DFT (r2SCAN) predicts that ScMgIr2Ga2 (P-3m1) (remark: metallic, and in good metals electrons carry most of the heat) has a Pugh's ratio B/G of 1.93, a longitudinal sound velocity of 4.42 km s⁻¹, a shear wave velocity of 2.45 km s⁻¹, an average acoustic velocity of 2.73 km s⁻¹, a Debye temperature T_D of 324 K and a lower limit of lattice thermal conductivity of 0.82 W/(m·K).
DFT (r2SCAN) predicts that TaIr2Zn (I4/mmm, tetragonal) (remark: metallic, and in good metals electrons carry most of the heat) has a Pugh's ratio B/G of 2.42, a longitudinal sound velocity of 4.90 km s⁻¹, a shear wave velocity of 2.53 km s⁻¹, an average acoustic velocity of 2.83 km s⁻¹, a Debye temperature T_D of 343 K and a lower limit of lattice thermal conductivity of 0.92 W/(m·K).
DFT (r2SCAN) predicts that Ti3ZnIn (C2/m, monoclinic) (remark: metallic, and in good metals electrons carry most of the heat) has a Pugh's ratio B/G of 2.83, a longitudinal sound velocity of 4.95 km s⁻¹, a shear wave velocity of 2.42 km s⁻¹, an average acoustic velocity of 2.72 km s⁻¹, a Debye temperature T_D of 313 K and a lower limit of lattice thermal conductivity of 0.81 W/(m·K).
r²SCAN+rVV10 predicts that Cu2HgSiTe2Se2 (C2) has a Pugh's ratio B/G of 2.58, a longitudinal sound velocity of 3.84 km s⁻¹, a shear wave velocity of 1.94 km s⁻¹, an average acoustic velocity of 2.18 km s⁻¹, a Debye temperature T_D of 222 K and a lower limit of lattice thermal conductivity of 0.51 W/(m·K).
r²SCAN+rVV10 gives ordered Mg0.5Cd0.5Te (Pm, monoclinic) a Pugh's ratio B/G of 2.41, a longitudinal sound velocity of 2.77 km s⁻¹, a shear wave velocity of 1.43 km s⁻¹, an average acoustic velocity of 1.61 km s⁻¹, a Debye temperature T_D of 147 K and a lower limit of lattice thermal conductivity of 0.30 W/(m·K).
DFT (r2SCAN) gives Mn3Al4Si2 (C2, monoclinic) (remark: metallic, and in good metals electrons carry most of the heat) a Pugh's ratio B/G of 1.07, a longitudinal sound velocity of 6.61 km s⁻¹, a shear wave velocity of 4.26 km s⁻¹, an average acoustic velocity of 4.68 km s⁻¹, a Debye temperature T_D of 593 K and a lower limit of lattice thermal conductivity of 1.5 W/(m·K).
DFT (r2SCAN) gives AgIn2SbO6 (R3, rhombohedral) a Pugh's ratio B/G of 3.08, a longitudinal sound velocity of 5.40 km s⁻¹, a shear wave velocity of 2.57 km s⁻¹, an average acoustic velocity of 2.89 km s⁻¹, a Debye temperature T_D of 366 K and a lower limit of lattice thermal conductivity of 1.1 W/(m·K).
DFT (r2SCAN) gives VIr (Cmcm, orthorhombic) (remark: metallic, and in good metals electrons carry most of the heat) a Pugh's ratio B/G of 2.15, a longitudinal sound velocity of 5.68 km s⁻¹, a shear wave velocity of 3.04 km s⁻¹, an average acoustic velocity of 3.40 km s⁻¹, a Debye temperature T_D of 423 K and a lower limit of lattice thermal conductivity of 1.1 W/(m·K).
r²SCAN+U predicts that Pb5Ti5O14 (P1) has a Pugh's ratio B/G of 1.80, a longitudinal sound velocity of 3.71 km s⁻¹, a shear wave velocity of 2.10 km s⁻¹, an average acoustic velocity of 2.33 km s⁻¹, a Debye temperature T_D of 288 K and a lower limit of lattice thermal conductivity of 0.76 W/(m·K).
DFT (r2SCAN) predicts that Sc3Ga2Ge3 (I4cm) (remark: metallic, and in good metals electrons carry most of the heat) has a Pugh's ratio B/G of 2.08, a longitudinal sound velocity of 5.00 km s⁻¹, a shear wave velocity of 2.71 km s⁻¹, an average acoustic velocity of 3.02 km s⁻¹, a Debye temperature T_D of 342 K and a lower limit of lattice thermal conductivity of 0.84 W/(m·K).
DFT (r2SCAN) gives CaAgF6 (P-1, triclinic) a Pugh's ratio B/G of 2.22, a longitudinal sound velocity of 4.23 km s⁻¹, a shear wave velocity of 2.25 km s⁻¹, an average acoustic velocity of 2.51 km s⁻¹, a Debye temperature T_D of 311 K and a lower limit of lattice thermal conductivity of 0.84 W/(m·K).
DFT (r2SCAN) predicts that Ba2SrAl2Si2 (Immm, orthorhombic) (remark: metallic, and in good metals electrons carry most of the heat) has a Pugh's ratio B/G of 1.53, a longitudinal sound velocity of 4.34 km s⁻¹, a shear wave velocity of 2.57 km s⁻¹, an average acoustic velocity of 2.84 km s⁻¹, a Debye temperature T_D of 272 K and a lower limit of lattice thermal conductivity of 0.54 W/(m·K).
r²SCAN+U predicts that tetragonal perovskite PbVO3 has a Pugh's ratio B/G of 1.45, a longitudinal sound velocity of 4.10 km s⁻¹, a shear wave velocity of 2.46 km s⁻¹, an average acoustic velocity of 2.72 km s⁻¹, a Debye temperature T_D of 338 K and a lower limit of lattice thermal conductivity of 0.88 W/(m·K).
DFT (r2SCAN) gives Ti8NiAu3 (P4/mmm, tetragonal) (remark: metallic, and in good metals electrons carry most of the heat) a Pugh's ratio B/G of 2.47, a longitudinal sound velocity of 5.09 km s⁻¹, a shear wave velocity of 2.61 km s⁻¹, an average acoustic velocity of 2.92 km s⁻¹, a Debye temperature T_D of 343 K and a lower limit of lattice thermal conductivity of 0.89 W/(m·K).
DFT (r2SCAN) predicts that KNd2CuS4 (Cmcm, orthorhombic) has a Pugh's ratio B/G of 1.75, a longitudinal sound velocity of 4.59 km s⁻¹, a shear wave velocity of 2.61 km s⁻¹, an average acoustic velocity of 2.91 km s⁻¹, a Debye temperature T_D of 297 K and a lower limit of lattice thermal conductivity of 0.64 W/(m·K).
DFT (r2SCAN) gives Ti6InSb2 (P-62m, hexagonal) (remark: metallic, and in good metals electrons carry most of the heat) a Pugh's ratio B/G of 2.66, a longitudinal sound velocity of 5.29 km s⁻¹, a shear wave velocity of 2.65 km s⁻¹, an average acoustic velocity of 2.97 km s⁻¹, a Debye temperature T_D of 331 K and a lower limit of lattice thermal conductivity of 0.83 W/(m·K).
DFT (r2SCAN) predicts that TbIr2B2 (Fddd) (remark: metallic, and in good metals electrons carry most of the heat) has a Pugh's ratio B/G of 4.11, a longitudinal sound velocity of 4.66 km s⁻¹, a shear wave velocity of 2.00 km s⁻¹, an average acoustic velocity of 2.26 km s⁻¹, a Debye temperature T_D of 275 K and a lower limit of lattice thermal conductivity of 0.81 W/(m·K).
r²SCAN+rVV10 predicts that Ca2ScHfSb4 (P2/m) (remark: metallic, and in good metals electrons carry most of the heat) has a Pugh's ratio B/G of 2.05, a longitudinal sound velocity of 4.03 km s⁻¹, a shear wave velocity of 2.19 km s⁻¹, an average acoustic velocity of 2.45 km s⁻¹, a Debye temperature T_D of 240 K and a lower limit of lattice thermal conductivity of 0.51 W/(m·K).
DFT (r2SCAN) gives Sr2CaRh4Sb3 (P-4m2, tetragonal) (remark: metallic, and in good metals electrons carry most of the heat) a Pugh's ratio B/G of 3.09, a longitudinal sound velocity of 4.23 km s⁻¹, a shear wave velocity of 2.01 km s⁻¹, an average acoustic velocity of 2.26 km s⁻¹, a Debye temperature T_D of 239 K and a lower limit of lattice thermal conductivity of 0.58 W/(m·K).
DFT (r2SCAN) predicts that Ca3CuZn3 (C2/m, monoclinic) (remark: metallic, and in good metals electrons carry most of the heat) has a Pugh's ratio B/G of 2.58, a longitudinal sound velocity of 4.06 km s⁻¹, a shear wave velocity of 2.05 km s⁻¹, an average acoustic velocity of 2.30 km s⁻¹, a Debye temperature T_D of 240 K and a lower limit of lattice thermal conductivity of 0.56 W/(m·K).
DFT (r2SCAN) predicts that Sc3Ru3Ga2B (P-62m, hexagonal) (remark: metallic, and in good metals electrons carry most of the heat) has a Pugh's ratio B/G of 1.92, a longitudinal sound velocity of 5.95 km s⁻¹, a shear wave velocity of 3.30 km s⁻¹, an average acoustic velocity of 3.67 km s⁻¹, a Debye temperature T_D of 444 K and a lower limit of lattice thermal conductivity of 1.1 W/(m·K).
DFT (r2SCAN) gives Sr2FeH6 (Fm-3m) a Pugh's ratio B/G of 1.47, a longitudinal sound velocity of 5.20 km s⁻¹, a shear wave velocity of 3.11 km s⁻¹, an average acoustic velocity of 3.44 km s⁻¹, a Debye temperature T_D of 457 K and a lower limit of lattice thermal conductivity of 1.3 W/(m·K).
DFT (r2SCAN) gives Y2Cu4Zn3Al (P-4m2, tetragonal) (remark: metallic, and in good metals electrons carry most of the heat) a Pugh's ratio B/G of 4.29, a longitudinal sound velocity of 4.45 km s⁻¹, a shear wave velocity of 1.88 km s⁻¹, an average acoustic velocity of 2.12 km s⁻¹, a Debye temperature T_D of 247 K and a lower limit of lattice thermal conductivity of 0.70 W/(m·K).
DFT (r2SCAN) gives YRu2GaC (Cmcm) (remark: metallic, and in good metals electrons carry most of the heat) a Pugh's ratio B/G of 3.01, a longitudinal sound velocity of 5.54 km s⁻¹, a shear wave velocity of 2.66 km s⁻¹, an average acoustic velocity of 2.99 km s⁻¹, a Debye temperature T_D of 356 K and a lower limit of lattice thermal conductivity of 0.97 W/(m·K).